Relaxed structures from a DFT study of a neutral Se atom on Ge's site in clean Ge(001)-2×1, strained by −3.0% in its plane

They can include metastable forms and reference structures, such as a clean host or a free molecule. Learned potentials proposed many of the starting structures, and made any amorphous part.

A slab (Ge111H16Se), relaxed in r2SCAN+rVV10 with the first 32 atoms held:
128
Lattice="10.975 0 0 0 10.975 0 0 0 32.5" pbc="T T F"
H 3.304 0.56 6
H 8.791 0.56 6
H 4.928 2.184 6
H 10.415 2.184 6
H 0.56 3.304 6
H 6.047 3.304 6
H 2.184 4.928 6
H 7.671 4.928 6
H 3.304 6.047 6
H 8.791 6.047 6
H 4.928 7.671 6
H 10.415 7.671 6
H 0.56 8.791 6
H 6.047 8.791 6
H 2.184 10.415 6
H 7.671 10.415 6
Ge 4.116 1.372 7.026
Ge 9.603 1.372 7.026
Ge 1.372 4.116 7.026
Ge 6.859 4.116 7.026
Ge 4.116 6.859 7.026
Ge 9.603 6.859 7.026
Ge 1.372 9.603 7.026
Ge 6.859 9.603 7.026
Ge 0 0 8.47
Ge 5.487 0 8.47
Ge 2.744 2.744 8.47
Ge 8.231 2.744 8.47
Ge 0 5.487 8.47
Ge 5.487 5.487 8.47
Ge 2.744 8.231 8.47
Ge 8.231 8.231 8.47
Ge 1.371 1.372 9.904
Ge 6.86 1.372 9.911
Ge 4.116 4.116 9.91
Ge 9.603 4.116 9.904
Ge 1.372 6.86 9.911
Ge 6.859 6.859 9.904
Ge 4.115 9.603 9.904
Ge 9.603 9.603 9.91
Ge 2.744 0.001 11.341
Ge 10.973 2.744 11.343
Ge 8.231 5.488 11.342
Ge 5.487 8.23 11.342
Ge 8.232 0 11.356
Ge 5.488 2.743 11.354
Ge 2.745 5.488 11.355
Ge 0.001 8.232 11.355
Ge 4.11 1.367 12.791
Ge 9.608 1.376 12.794
Ge 1.367 4.11 12.79
Ge 6.865 4.12 12.79
Ge 4.121 6.864 12.793
Ge 9.598 6.854 12.79
Ge 1.378 9.61 12.791
Ge 6.854 9.598 12.79
Ge 0.014 0.012 14.237
Ge 2.737 2.738 14.233
Ge 8.233 2.749 14.235
Ge 5.5 5.496 14.236
Ge 10.966 5.478 14.233
Ge 2.751 8.24 14.234
Ge 8.226 8.226 14.233
Ge 5.475 10.962 14.233
Ge 1.382 1.373 15.705
Ge 6.848 1.37 15.654
Ge 4.115 4.119 15.655
Ge 9.605 4.109 15.697
Ge 1.366 6.863 15.653
Ge 6.864 6.863 15.701
Ge 4.114 9.601 15.704
Ge 9.605 9.607 15.654
Ge 8.229 0.003 17.084
Ge 5.469 2.733 17.092
Ge 2.744 5.498 17.085
Ge 8.24 5.487 17.148
Ge 0.004 8.241 17.093
Ge 0.003 2.743 17.154
Ge 5.491 8.232 17.156
Ge 2.748 10.974 17.165
Ge 6.837 4.086 18.542
Ge 9.594 1.334 18.562
Ge 4.137 1.386 18.594
Ge 1.402 4.14 18.56
Ge 4.087 6.848 18.569
Ge 9.632 6.885 18.563
Ge 1.352 9.582 18.58
Ge 6.881 9.634 18.566
Ge 5.544 0.038 20.038
Ge 8.176 2.683 19.985
Ge 2.747 2.767 20.023
Ge 5.42 5.405 19.987
Ge 0.09 5.574 20.011
Ge 2.724 8.22 20.031
Ge 8.286 8.283 20.004
Ge 10.918 10.914 20.032
Ge 9.653 4.082 21.264
Ge 6.738 6.947 21.274
Ge 1.306 1.388 21.376
Ge 4.136 9.616 21.394
Ge 6.906 1.358 21.579
Ge 4.097 4.092 21.555
Ge 1.414 6.885 21.593
Ge 9.601 9.58 21.597
Se 8.247 5.571 22.656
Ge 2.735 0.046 22.794
Ge 10.934 2.788 22.863
Ge 5.5 8.277 22.891
Ge 5.53 2.764 23.005
Ge 2.812 5.514 23.058
Ge 10.972 8.199 23.077
Ge 8.221 10.931 23.097
Ge 4.22 1.235 24.407
Ge 1.286 4.175 24.408
Ge 6.876 4.289 24.398
Ge 1.428 9.696 24.393
Ge 9.789 1.231 24.488
Ge 4.385 6.722 24.496
Ge 6.847 9.475 24.499
Ge 9.524 6.885 24.589
Ge 9.065 3.431 25.13
Ge 2.105 2.052 25.217
Ge 3.558 8.876 25.219
Ge 10.614 5.149 25.992
Ge 5.187 10.577 26.018
Ge 0.494 0.325 26.085
Ge 6.068 5.862 26.11
Ge 7.842 7.826 26.055

A slab (Ge111H16Se), relaxed in r2SCAN+rVV10 with the first 32 atoms held:
128
Lattice="10.975 0 0 0 10.975 0 0 0 32.5" pbc="T T F"
H 3.304 0.56 6
H 8.791 0.56 6
H 4.928 2.184 6
H 10.415 2.184 6
H 0.56 3.304 6
H 6.047 3.304 6
H 2.184 4.928 6
H 7.671 4.928 6
H 3.304 6.047 6
H 8.791 6.047 6
H 4.928 7.671 6
H 10.415 7.671 6
H 0.56 8.791 6
H 6.047 8.791 6
H 2.184 10.415 6
H 7.671 10.415 6
Ge 4.116 1.372 7.026
Ge 9.603 1.372 7.026
Ge 1.372 4.116 7.026
Ge 6.859 4.116 7.026
Ge 4.116 6.859 7.026
Ge 9.603 6.859 7.026
Ge 1.372 9.603 7.026
Ge 6.859 9.603 7.026
Ge 0 0 8.47
Ge 5.487 0 8.47
Ge 2.744 2.744 8.47
Ge 8.231 2.744 8.47
Ge 0 5.487 8.47
Ge 5.487 5.487 8.47
Ge 2.744 8.231 8.47
Ge 8.231 8.231 8.47
Ge 1.371 1.373 9.904
Ge 6.859 1.372 9.911
Ge 4.116 4.116 9.91
Ge 9.603 4.116 9.904
Ge 1.372 6.859 9.911
Ge 6.859 6.86 9.903
Ge 4.115 9.603 9.904
Ge 9.603 9.603 9.91
Ge 2.742 0 11.341
Ge 0 2.745 11.343
Ge 8.231 5.487 11.342
Ge 5.488 8.231 11.342
Ge 8.231 -0.001 11.355
Ge 5.487 2.743 11.355
Ge 2.744 5.487 11.356
Ge 0 8.231 11.354
Ge 4.109 1.366 12.791
Ge 9.608 1.377 12.79
Ge 1.367 4.11 12.794
Ge 6.864 4.12 12.791
Ge 4.121 6.865 12.79
Ge 9.598 6.854 12.79
Ge 1.376 9.608 12.791
Ge 6.854 9.597 12.793
Ge 0.005 0.007 14.234
Ge 2.731 2.73 14.237
Ge 8.241 2.753 14.232
Ge 5.493 5.493 14.233
Ge 10.969 5.485 14.235
Ge 2.756 8.244 14.233
Ge 8.222 8.219 14.236
Ge 5.479 10.968 14.234
Ge 1.37 1.362 15.706
Ge 6.856 1.377 15.652
Ge 4.112 4.113 15.654
Ge 9.609 4.114 15.697
Ge 1.375 6.869 15.654
Ge 6.856 6.855 15.701
Ge 4.117 9.605 15.705
Ge 9.599 9.603 15.654
Ge 8.221 -0.001 17.085
Ge 5.479 2.739 17.091
Ge 2.741 5.49 17.085
Ge 8.231 5.479 17.149
Ge 0.011 8.249 17.091
Ge 0 2.741 17.154
Ge 5.487 8.228 17.156
Ge 2.745 10.971 17.165
Ge 9.633 6.883 18.542
Ge 9.578 1.342 18.561
Ge 4.137 1.392 18.579
Ge 1.41 4.125 18.563
Ge 6.834 4.087 18.562
Ge 4.084 6.838 18.567
Ge 1.358 9.581 18.592
Ge 6.87 9.632 18.57
Ge 5.5 0.022 20.032
Ge 8.146 2.657 20.012
Ge 2.805 2.801 20.032
Ge 5.435 5.432 20.004
Ge 0.062 5.546 19.985
Ge 2.707 8.177 20.038
Ge 8.315 8.299 19.987
Ge 10.951 10.97 20.022
Ge 9.639 4.067 21.264
Ge 6.775 6.976 21.273
Ge 1.359 1.434 21.373
Ge 4.107 9.583 21.395
Ge 6.835 1.333 21.594
Ge 4.137 4.119 21.598
Ge 1.386 6.816 21.581
Ge 9.627 9.622 21.556
Se 8.153 5.474 22.658
Ge 2.702 0.01 22.794
Ge 10.937 2.784 22.857
Ge 5.448 8.217 22.887
Ge 10.956 8.192 23.008
Ge 5.521 2.75 23.078
Ge 2.788 5.501 23.098
Ge 8.206 10.911 23.058
Ge 4.021 1.323 24.396
Ge 9.546 1.464 24.405
Ge 9.429 6.85 24.405
Ge 1.51 9.503 24.409
Ge 1.505 3.935 24.484
Ge 4.245 6.876 24.497
Ge 6.992 9.339 24.492
Ge 6.835 4.198 24.592
Ge 10.283 4.661 25.14
Ge 0.694 0.645 25.218
Ge 4.84 10.168 25.221
Ge 8.57 3.104 25.993
Ge 3.144 8.535 26.017
Ge 2.418 2.261 26.085
Ge 5.895 5.883 26.053
Ge 7.854 7.662 26.111

A slab (Ge111H16Se), relaxed in r2SCAN+rVV10 with the first 32 atoms held:
128
Lattice="10.975 0 0 0 10.975 0 0 0 32.5" pbc="T T F"
H 3.304 0.56 6
H 8.791 0.56 6
H 4.928 2.184 6
H 10.415 2.184 6
H 0.56 3.304 6
H 6.047 3.304 6
H 2.184 4.928 6
H 7.671 4.928 6
H 3.304 6.047 6
H 8.791 6.047 6
H 4.928 7.671 6
H 10.415 7.671 6
H 0.56 8.791 6
H 6.047 8.791 6
H 2.184 10.415 6
H 7.671 10.415 6
Ge 4.116 1.372 7.026
Ge 9.603 1.372 7.026
Ge 1.372 4.116 7.026
Ge 6.859 4.116 7.026
Ge 4.116 6.859 7.026
Ge 9.603 6.859 7.026
Ge 1.372 9.603 7.026
Ge 6.859 9.603 7.026
Ge 0 0 8.47
Ge 5.487 0 8.47
Ge 2.744 2.744 8.47
Ge 8.231 2.744 8.47
Ge 0 5.487 8.47
Ge 5.487 5.487 8.47
Ge 2.744 8.231 8.47
Ge 8.231 8.231 8.47
Ge 1.372 1.372 9.904
Ge 6.86 1.371 9.912
Ge 4.115 4.115 9.907
Ge 9.603 4.116 9.905
Ge 1.371 6.86 9.912
Ge 6.859 6.859 9.904
Ge 4.116 9.603 9.905
Ge 9.603 9.603 9.909
Ge 2.744 0.001 11.343
Ge 0.001 2.744 11.343
Ge 8.231 5.489 11.343
Ge 5.489 8.231 11.343
Ge 5.486 2.746 11.353
Ge 2.746 5.486 11.353
Ge 10.973 8.233 11.356
Ge 8.233 10.973 11.356
Ge 4.111 1.369 12.791
Ge 9.611 1.375 12.791
Ge 1.369 4.111 12.791
Ge 6.862 4.122 12.79
Ge 4.122 6.862 12.79
Ge 9.594 6.859 12.794
Ge 1.375 9.611 12.791
Ge 6.859 9.594 12.794
Ge 0.009 0.009 14.24
Ge 2.735 2.735 14.239
Ge 8.239 2.752 14.229
Ge 5.502 5.502 14.237
Ge 10.966 5.483 14.229
Ge 2.752 8.24 14.228
Ge 8.225 8.225 14.249
Ge 5.483 10.966 14.229
Ge 6.871 1.361 15.65
Ge 1.361 6.871 15.65
Ge 1.372 1.372 15.71
Ge 4.119 4.119 15.653
Ge 9.6 4.119 15.692
Ge 6.86 6.861 15.719
Ge 4.119 9.601 15.692
Ge 9.607 9.607 15.672
Ge 8.235 0.004 17.11
Ge 5.497 2.737 17.072
Ge 2.737 5.497 17.072
Ge 0.004 8.235 17.11
Ge 10.959 2.742 17.152
Ge 8.249 5.495 17.167
Ge 5.495 8.249 17.167
Ge 2.742 10.959 17.152
Ge 4.169 1.366 18.54
Ge 1.367 4.169 18.54
Ge 9.58 1.358 18.593
Ge 6.872 4.051 18.555
Ge 4.051 6.872 18.555
Ge 9.629 6.893 18.598
Ge 1.358 9.58 18.593
Ge 6.893 9.629 18.598
Ge 2.724 2.724 19.905
Ge 5.544 5.544 19.889
Ge 5.526 0.04 20.038
Ge 0.04 5.526 20.038
Ge 10.962 10.962 20.026
Ge 8.209 2.713 20.065
Ge 2.713 8.209 20.065
Ge 8.272 8.272 20.058
Ge 1.39 1.389 21.41
Ge 9.616 4.133 21.406
Ge 6.855 6.855 21.418
Ge 4.133 9.616 21.406
Se 4.136 4.136 21.515
Ge 6.847 1.383 21.593
Ge 1.383 6.847 21.592
Ge 9.63 9.63 21.59
Ge 2.783 0.03 22.829
Ge 0.03 2.783 22.829
Ge 8.265 5.513 22.842
Ge 5.513 8.265 22.842
Ge 8.251 0.031 23.079
Ge 0.031 8.251 23.079
Ge 5.573 2.728 23.205
Ge 2.728 5.573 23.204
Ge 9.588 1.557 24.437
Ge 9.487 6.921 24.447
Ge 6.922 9.487 24.448
Ge 1.557 9.588 24.437
Ge 3.976 1.41 24.473
Ge 1.411 3.976 24.473
Ge 7.067 4.141 24.495
Ge 4.14 7.067 24.495
Ge 0.715 0.715 25.251
Ge 6.252 6.252 25.325
Ge 10.319 4.853 25.37
Ge 4.852 10.318 25.37
Ge 2.375 2.375 26.129
Ge 8.656 3.133 26.141
Ge 7.93 7.93 26.123
Ge 3.132 8.655 26.142

A slab (Ge111H16Se), relaxed in r2SCAN+rVV10 with the first 32 atoms held:
128
Lattice="10.975 0 0 0 10.975 0 0 0 32.5" pbc="T T F"
H 3.304 0.56 6
H 8.791 0.56 6
H 4.928 2.184 6
H 10.415 2.184 6
H 0.56 3.304 6
H 6.047 3.304 6
H 2.184 4.928 6
H 7.671 4.928 6
H 3.304 6.047 6
H 8.791 6.047 6
H 4.928 7.671 6
H 10.415 7.671 6
H 0.56 8.791 6
H 6.047 8.791 6
H 2.184 10.415 6
H 7.671 10.415 6
Ge 4.116 1.372 7.026
Ge 9.603 1.372 7.026
Ge 1.372 4.116 7.026
Ge 6.859 4.116 7.026
Ge 4.116 6.859 7.026
Ge 9.603 6.859 7.026
Ge 1.372 9.603 7.026
Ge 6.859 9.603 7.026
Ge 0 0 8.47
Ge 5.487 0 8.47
Ge 2.744 2.744 8.47
Ge 8.231 2.744 8.47
Ge 0 5.487 8.47
Ge 5.487 5.487 8.47
Ge 2.744 8.231 8.47
Ge 8.231 8.231 8.47
Ge 1.372 1.372 9.903
Ge 6.86 1.371 9.912
Ge 4.116 4.116 9.911
Ge 9.603 4.115 9.903
Ge 1.372 6.86 9.911
Ge 6.859 6.859 9.903
Ge 4.116 9.603 9.904
Ge 9.603 9.604 9.911
Ge 2.743 0 11.341
Ge 0 2.743 11.34
Ge 8.231 5.488 11.34
Ge 5.488 8.23 11.341
Ge 8.232 0 11.357
Ge 5.488 2.744 11.356
Ge 2.743 5.487 11.356
Ge 0 8.232 11.356
Ge 4.11 1.365 12.791
Ge 9.611 1.378 12.792
Ge 1.364 4.11 12.791
Ge 6.868 4.121 12.792
Ge 4.121 6.865 12.791
Ge 9.595 6.855 12.79
Ge 1.376 9.612 12.791
Ge 6.855 9.593 12.791
Ge 0.006 0.007 14.239
Ge 2.73 2.73 14.232
Ge 8.246 2.754 14.237
Ge 5.499 5.497 14.233
Ge 10.964 5.482 14.232
Ge 2.754 8.246 14.232
Ge 8.222 8.22 14.239
Ge 5.482 10.964 14.231
Ge 6.872 1.361 15.648
Ge 4.117 4.111 15.643
Ge 1.364 6.872 15.645
Ge 1.37 1.37 15.707
Ge 9.605 4.122 15.708
Ge 6.858 6.857 15.709
Ge 4.119 9.606 15.704
Ge 9.599 9.603 15.661
Ge 5.493 2.735 17.068
Ge 2.746 5.496 17.06
Ge 0 8.237 17.095
Ge 8.232 10.972 17.103
Ge 10.97 2.739 17.162
Ge 8.236 5.496 17.17
Ge 5.502 8.244 17.162
Ge 2.739 10.971 17.162
Ge 1.384 4.182 18.546
Ge 4.056 6.864 18.547
Ge 9.577 1.348 18.584
Ge 4.186 1.368 18.559
Ge 6.856 4.045 18.56
Ge 9.624 6.901 18.583
Ge 1.346 9.582 18.581
Ge 6.887 9.631 18.596
Ge 2.725 2.721 19.931
Ge 5.534 5.537 19.92
Ge 0.026 5.527 20.018
Ge 2.707 8.207 20.036
Ge 8.276 8.28 20.048
Ge 10.957 10.963 20.023
Ge 5.512 0.012 20.059
Ge 8.189 2.684 20.051
Ge 1.406 1.361 21.424
Ge 9.607 4.111 21.356
Ge 6.85 6.888 21.427
Ge 4.102 9.586 21.414
Se 4.149 4.123 21.501
Ge 6.852 1.347 21.598
Ge 1.367 6.856 21.554
Ge 9.624 9.64 21.592
Ge 0.014 2.771 22.79
Ge 8.259 5.487 22.786
Ge 2.792 0.019 22.863
Ge 5.526 8.294 22.863
Ge 0.043 8.264 23.064
Ge 8.223 10.954 23.121
Ge 5.546 2.614 23.241
Ge 2.728 5.601 23.155
Ge 9.593 1.541 24.407
Ge 1.468 3.929 24.418
Ge 7.037 4.14 24.437
Ge 9.479 6.916 24.389
Ge 4.053 1.224 24.545
Ge 4.098 7.112 24.497
Ge 1.574 9.552 24.474
Ge 6.771 9.566 24.516
Ge 0.744 0.716 25.212
Ge 10.334 4.816 25.213
Ge 6.226 6.268 25.251
Ge 7.902 7.921 26.037
Ge 2.426 2.346 26.08
Ge 8.655 3.14 26.084
Ge 3.207 8.735 26.149
Ge 5.137 10.573 26.073

A slab (Ge111H16Se), relaxed in r2SCAN+rVV10 with the first 32 atoms held:
128
Lattice="10.975 0 0 0 10.975 0 0 0 32.5" pbc="T T F"
H 3.304 0.56 6
H 8.791 0.56 6
H 4.928 2.184 6
H 10.415 2.184 6
H 0.56 3.304 6
H 6.047 3.304 6
H 2.184 4.928 6
H 7.671 4.928 6
H 3.304 6.047 6
H 8.791 6.047 6
H 4.928 7.671 6
H 10.415 7.671 6
H 0.56 8.791 6
H 6.047 8.791 6
H 2.184 10.415 6
H 7.671 10.415 6
Ge 4.116 1.372 7.026
Ge 9.603 1.372 7.026
Ge 1.372 4.116 7.026
Ge 6.859 4.116 7.026
Ge 4.116 6.859 7.026
Ge 9.603 6.859 7.026
Ge 1.372 9.603 7.026
Ge 6.859 9.603 7.026
Ge 0 0 8.47
Ge 5.487 0 8.47
Ge 2.744 2.744 8.47
Ge 8.231 2.744 8.47
Ge 0 5.487 8.47
Ge 5.487 5.487 8.47
Ge 2.744 8.231 8.47
Ge 8.231 8.231 8.47
Ge 1.372 1.372 9.904
Ge 6.86 1.372 9.912
Ge 4.116 4.116 9.907
Ge 9.603 4.115 9.905
Ge 1.372 6.86 9.912
Ge 6.859 6.859 9.904
Ge 4.115 9.603 9.905
Ge 9.603 9.603 9.909
Ge 2.742 0 11.343
Ge 0 2.742 11.343
Ge 8.23 5.488 11.343
Ge 5.488 8.23 11.343
Ge 5.485 2.745 11.353
Ge 2.745 5.485 11.353
Ge 10.973 8.233 11.356
Ge 8.233 10.973 11.356
Ge 4.11 1.369 12.79
Ge 9.612 1.373 12.794
Ge 1.369 4.11 12.79
Ge 6.862 4.12 12.791
Ge 4.12 6.862 12.791
Ge 9.595 6.856 12.791
Ge 1.373 9.612 12.794
Ge 6.856 9.595 12.791
Ge 0.006 0.006 14.249
Ge 2.729 2.729 14.238
Ge 8.24 2.748 14.228
Ge 5.496 5.497 14.239
Ge 10.967 5.48 14.228
Ge 2.748 8.24 14.228
Ge 8.222 8.223 14.241
Ge 5.479 10.967 14.228
Ge 6.87 1.36 15.65
Ge 1.36 6.87 15.65
Ge 1.371 1.371 15.719
Ge 4.112 4.112 15.653
Ge 9.606 4.112 15.691
Ge 6.859 6.859 15.71
Ge 4.112 9.606 15.692
Ge 9.599 9.599 15.672
Ge 5.494 2.734 17.072
Ge 2.734 5.494 17.072
Ge 10.971 8.227 17.111
Ge 8.227 10.971 17.111
Ge 10.957 2.736 17.167
Ge 8.247 5.489 17.152
Ge 5.489 8.247 17.152
Ge 2.736 10.957 17.167
Ge 6.865 4.062 18.54
Ge 4.062 6.865 18.54
Ge 9.577 1.338 18.598
Ge 4.18 1.359 18.554
Ge 1.359 4.18 18.554
Ge 9.626 6.873 18.593
Ge 1.338 9.577 18.598
Ge 6.873 9.626 18.593
Ge 2.687 2.687 19.888
Ge 5.507 5.507 19.904
Ge 8.191 2.705 20.038
Ge 2.705 8.191 20.038
Ge 8.244 8.244 20.026
Ge 5.518 0.022 20.065
Ge 0.022 5.518 20.065
Ge 10.934 10.934 20.058
Ge 1.376 1.376 21.418
Ge 9.59 4.098 21.406
Ge 6.841 6.841 21.41
Ge 4.098 9.59 21.406
Se 4.095 4.095 21.514
Ge 6.847 1.384 21.593
Ge 1.384 6.847 21.593
Ge 9.576 9.576 21.589
Ge 10.941 2.717 22.842
Ge 8.201 5.448 22.829
Ge 5.448 8.2 22.829
Ge 2.717 10.94 22.841
Ge 10.954 8.199 23.079
Ge 8.199 10.955 23.079
Ge 5.502 2.658 23.205
Ge 2.658 5.502 23.205
Ge 9.718 1.309 24.447
Ge 9.617 6.674 24.437
Ge 6.673 9.618 24.437
Ge 1.309 9.718 24.447
Ge 4.089 1.163 24.495
Ge 1.162 4.091 24.496
Ge 6.82 4.254 24.473
Ge 4.254 6.82 24.473
Ge 7.515 7.516 25.249
Ge 1.977 1.978 25.323
Ge 8.887 3.378 25.372
Ge 3.378 8.887 25.371
Ge 0.3 0.3 26.122
Ge 10.549 5.098 26.143
Ge 5.856 5.856 26.129
Ge 5.097 10.55 26.142

A slab (Ge111H16Se), relaxed in r2SCAN+rVV10 with the first 32 atoms held:
128
Lattice="10.975 0 0 0 10.975 0 0 0 32.5" pbc="T T F"
H 3.304 0.56 6
H 8.791 0.56 6
H 4.928 2.184 6
H 10.415 2.184 6
H 0.56 3.304 6
H 6.047 3.304 6
H 2.184 4.928 6
H 7.671 4.928 6
H 3.304 6.047 6
H 8.791 6.047 6
H 4.928 7.671 6
H 10.415 7.671 6
H 0.56 8.791 6
H 6.047 8.791 6
H 2.184 10.415 6
H 7.671 10.415 6
Ge 4.116 1.372 7.026
Ge 9.603 1.372 7.026
Ge 1.372 4.116 7.026
Ge 6.859 4.116 7.026
Ge 4.116 6.859 7.026
Ge 9.603 6.859 7.026
Ge 1.372 9.603 7.026
Ge 6.859 9.603 7.026
Ge 0 0 8.47
Ge 5.487 0 8.47
Ge 2.744 2.744 8.47
Ge 8.231 2.744 8.47
Ge 0 5.487 8.47
Ge 5.487 5.487 8.47
Ge 2.744 8.231 8.47
Ge 8.231 8.231 8.47
Ge 1.372 1.372 9.903
Ge 6.86 1.371 9.911
Ge 4.116 4.115 9.911
Ge 9.603 4.116 9.903
Ge 1.372 6.86 9.911
Ge 6.859 6.859 9.903
Ge 4.116 9.603 9.903
Ge 9.603 9.603 9.911
Ge 2.743 0 11.341
Ge 0 2.743 11.341
Ge 8.231 5.488 11.34
Ge 5.488 8.231 11.341
Ge 8.231 -0.001 11.357
Ge 5.487 2.743 11.356
Ge 2.743 5.487 11.356
Ge -0.001 8.231 11.356
Ge 4.11 1.364 12.791
Ge 9.612 1.375 12.791
Ge 1.364 4.11 12.791
Ge 6.866 4.121 12.791
Ge 4.121 6.866 12.791
Ge 9.595 6.854 12.792
Ge 1.376 9.612 12.791
Ge 6.854 9.595 12.792
Ge 0.008 0.007 14.24
Ge 2.731 2.731 14.232
Ge 8.244 2.751 14.231
Ge 5.499 5.498 14.233
Ge 10.962 5.478 14.234
Ge 2.75 8.243 14.231
Ge 8.223 8.223 14.238
Ge 5.478 10.961 14.235
Ge 6.871 1.361 15.646
Ge 4.114 4.114 15.643
Ge 1.361 6.87 15.647
Ge 1.372 1.372 15.709
Ge 9.603 4.112 15.705
Ge 6.859 6.858 15.707
Ge 4.112 9.602 15.706
Ge 9.602 9.602 15.662
Ge 5.49 2.736 17.064
Ge 2.736 5.49 17.065
Ge 10.972 8.231 17.1
Ge 8.231 10.972 17.099
Ge 10.966 2.731 17.167
Ge 8.236 5.492 17.16
Ge 5.491 8.235 17.161
Ge 2.731 10.966 17.167
Ge 9.579 1.335 18.59
Ge 4.182 1.37 18.554
Ge 6.854 4.05 18.55
Ge 1.369 4.181 18.555
Ge 4.049 6.853 18.553
Ge 9.627 6.882 18.582
Ge 1.335 9.579 18.591
Ge 6.882 9.626 18.581
Ge 2.702 2.701 19.919
Ge 5.521 5.518 19.933
Ge 5.526 0.023 20.046
Ge 8.203 2.703 20.034
Ge 0.023 5.526 20.048
Ge 2.702 8.202 20.036
Ge 8.254 8.255 20.019
Ge 10.938 10.938 20.052
Ge 1.372 1.375 21.432
Ge 9.596 4.111 21.387
Ge 6.863 6.862 21.427
Ge 4.11 9.598 21.386
Se 4.104 4.105 21.502
Ge 6.867 1.366 21.573
Ge 1.367 6.866 21.577
Ge 9.581 9.582 21.59
Ge 10.913 2.712 22.825
Ge 8.203 5.436 22.823
Ge 5.437 8.205 22.821
Ge 2.712 10.916 22.823
Ge 10.944 8.205 23.093
Ge 8.205 10.946 23.092
Ge 5.538 2.643 23.187
Ge 2.642 5.535 23.19
Ge 9.689 1.358 24.44
Ge 9.619 6.652 24.441
Ge 6.653 9.62 24.439
Ge 1.355 9.693 24.437
Ge 4.096 1.143 24.464
Ge 1.139 4.097 24.465
Ge 6.858 4.241 24.457
Ge 4.241 6.859 24.455
Ge 7.487 7.488 25.211
Ge 1.97 1.971 25.258
Ge 8.776 3.276 25.623
Ge 3.279 8.782 25.614
Ge 0.302 0.303 26.047
Ge 10.54 5.082 26.147
Ge 5.826 5.828 26.072
Ge 5.086 10.547 26.146

A slab (Ge111H16Se), relaxed in r2SCAN+rVV10 with the first 32 atoms held:
128
Lattice="10.975 0 0 0 10.975 0 0 0 32.5" pbc="T T F"
H 3.304 0.56 6
H 8.791 0.56 6
H 4.928 2.184 6
H 10.415 2.184 6
H 0.56 3.304 6
H 6.047 3.304 6
H 2.184 4.928 6
H 7.671 4.928 6
H 3.304 6.047 6
H 8.791 6.047 6
H 4.928 7.671 6
H 10.415 7.671 6
H 0.56 8.791 6
H 6.047 8.791 6
H 2.184 10.415 6
H 7.671 10.415 6
Ge 4.116 1.372 7.026
Ge 9.603 1.372 7.026
Ge 1.372 4.116 7.026
Ge 6.859 4.116 7.026
Ge 4.116 6.859 7.026
Ge 9.603 6.859 7.026
Ge 1.372 9.603 7.026
Ge 6.859 9.603 7.026
Ge 0 0 8.47
Ge 5.487 0 8.47
Ge 2.744 2.744 8.47
Ge 8.231 2.744 8.47
Ge 0 5.487 8.47
Ge 5.487 5.487 8.47
Ge 2.744 8.231 8.47
Ge 8.231 8.231 8.47
Ge 1.372 1.372 9.903
Ge 6.86 1.372 9.911
Ge 4.116 4.116 9.911
Ge 9.602 4.116 9.904
Ge 1.371 6.86 9.912
Ge 6.859 6.859 9.903
Ge 4.115 9.603 9.903
Ge 9.604 9.603 9.911
Ge 2.743 0 11.341
Ge 0 2.744 11.34
Ge 8.23 5.488 11.341
Ge 5.488 8.232 11.34
Ge 8.232 0 11.356
Ge 5.487 2.743 11.356
Ge 2.744 5.488 11.356
Ge 0 8.232 11.357
Ge 4.11 1.365 12.791
Ge 9.612 1.376 12.791
Ge 1.365 4.111 12.79
Ge 6.865 4.121 12.791
Ge 4.121 6.868 12.791
Ge 9.593 6.856 12.792
Ge 1.377 9.611 12.792
Ge 6.855 9.595 12.79
Ge 0.006 0.006 14.24
Ge 2.73 2.731 14.233
Ge 8.245 2.754 14.232
Ge 5.497 5.499 14.233
Ge 10.965 5.483 14.231
Ge 2.754 8.245 14.236
Ge 8.22 8.223 14.24
Ge 5.482 10.964 14.231
Ge 6.872 1.363 15.646
Ge 4.11 4.117 15.644
Ge 1.362 6.872 15.65
Ge 1.37 1.37 15.708
Ge 9.605 4.12 15.702
Ge 6.856 6.858 15.71
Ge 4.121 9.605 15.705
Ge 9.602 9.6 15.662
Ge 8.237 0 17.099
Ge 5.495 2.745 17.06
Ge 2.735 5.493 17.071
Ge 10.972 8.232 17.104
Ge 10.969 2.74 17.16
Ge 8.245 5.501 17.163
Ge 5.495 8.238 17.169
Ge 2.739 10.968 17.161
Ge 4.181 1.381 18.545
Ge 6.865 4.054 18.545
Ge 9.583 1.346 18.584
Ge 1.367 4.182 18.558
Ge 4.047 6.858 18.56
Ge 9.632 6.887 18.596
Ge 1.349 9.577 18.585
Ge 6.9 9.622 18.587
Ge 2.724 2.725 19.93
Ge 5.539 5.533 19.918
Ge 5.525 0.026 20.02
Ge 8.204 2.705 20.038
Ge 10.966 10.959 20.026
Ge 0.014 5.511 20.059
Ge 2.685 8.188 20.052
Ge 8.282 8.274 20.05
Ge 1.368 1.406 21.428
Ge 9.584 4.104 21.413
Ge 6.888 6.848 21.428
Ge 4.11 9.607 21.36
Se 4.129 4.145 21.5
Ge 6.855 1.364 21.557
Ge 1.351 6.848 21.599
Ge 9.642 9.623 21.593
Ge 2.772 0.011 22.802
Ge 5.486 8.256 22.784
Ge 0.018 2.793 22.858
Ge 8.289 5.523 22.867
Ge 8.263 0.039 23.065
Ge 10.956 8.219 23.121
Ge 5.6 2.724 23.161
Ge 2.619 5.542 23.244
Ge 3.931 1.467 24.43
Ge 4.152 7.026 24.435
Ge 6.911 9.477 24.387
Ge 1.549 9.576 24.418
Ge 9.567 1.562 24.467
Ge 1.22 4.052 24.543
Ge 7.121 4.083 24.507
Ge 9.565 6.771 24.516
Ge 0.727 0.731 25.213
Ge 4.815 10.331 25.223
Ge 6.279 6.212 25.255
Ge 7.918 7.902 26.037
Ge 2.341 2.427 26.082
Ge 8.756 3.197 26.147
Ge 10.581 5.144 26.075
Ge 3.153 8.638 26.089
